r2SCAN+rVV10 run on Ag2ZnSiS4 in Pc, Bi substituting for S (site 4 of 4), 1 in 16 (remark: doubtful) finished: calculated max. energy gap near E_F = 0.763 eV [lab value: undoped Ag2ZnSiS4 (Pc): optical gap 3.28 eV]
HSE06 hybrid DFT run on wattersite (CrHg5O6), aluminum-for-mercury substitution (site 1 of 3), 1 out of 10 finished: calculated max. energy gap near E_F = 1.881 eV, calculated E_gap (HOMO-LUMO) = 0.000 eV
DSH run on Ca3BPO3 in P63/mmc, Ge substituting for B, 1 in 6 finished: calculated max. energy gap near E_F = 1.915 eV, calculated E_gap (HOMO-LUMO) = 1.545 eV, net spin magnetic moment per cell = 1 Bohr magnetons, maximum local spin moment = 0.114 Bohr magnetons
r2SCAN+D3(BJ)-ATM run on gamma-Y2Si2O7 in P21/c, S substituting for O (site 3 of 4), 2.38% S finished: calculated max. energy gap near E_F = 5.179 eV, calculated E_gap (HOMO-LUMO) = 5.179 eV
HSE06 hybrid DFT run on MgCdZn5O7 in R3m, neutral O vacancy (site 2 of 7), 42-atom cell finished: calculated max. energy gap near E_F = 1.321 eV, calculated E_gap (HOMO-LUMO) = 1.321 eV
optPBE-vdW run on In4GaAl3N8 in Pm, cadmium-for-indium substitution (site 2 of 4), 1 out of 8 finished: calculated max. energy gap near E_F = 1.013 eV, calculated E_gap (HOMO-LUMO) = 0.000 eV
PBE0-1/3 run on Mo2S2SeTe in P-6m2, neutral Se-on-S antisite (site 2 of 2), 36-atom cell finished: calculated max. energy gap near E_F = 1.888 eV, calculated E_gap (HOMO-LUMO) = 1.888 eV
mBJ run on barium tungsten oxide in C2/c, germanium-for-oxygen substitution, 1 out of 16 (remark: doubtful: the cells may differ in a second way, such as a distortion that only some of them made, so their differences needn't come from the stated change) finished: calculated max. energy gap near E_F = 1.737 eV, calculated E_gap (HOMO-LUMO) = 1.615 eV
r2SCAN meta-GGA run on platinum ditelluride, sheet finished: calculated max. energy gap near E_F = 0.855 eV, calculated E_gap (HOMO-LUMO) = 0.855 eV
HISS run on SnPt2S4Se2 in P3m1 finished: calculated max. energy gap near E_F = 1.515 eV, calculated E_gap (HOMO-LUMO) = 1.515 eV
HSE06 hybrid DFT run on Cu2GeSeTe2 in Cm, Zn substituting for Cu, 1 in 12 finished: calculated max. energy gap near E_F = 0.414 eV, calculated E_gap (HOMO-LUMO) = 0.000 eV
DFT-LDA run on Sb2Se2Te in R3m, chlorine-for-selenium substitution (6-fold site), 1 out of 14 finished: calculated max. energy gap near E_F = 0.481 eV, calculated E_gap (HOMO-LUMO) = 0.000 eV